DFT results

Task: estimate the HSE12s result for ordered Sn0.5Ge0.25Si0.25 (space group #156) (+0.75% biaxial strain in the (11-20) plane).
Answer: density of states within about 0.2 eV of the Fermi level 0.148 states/eV per atom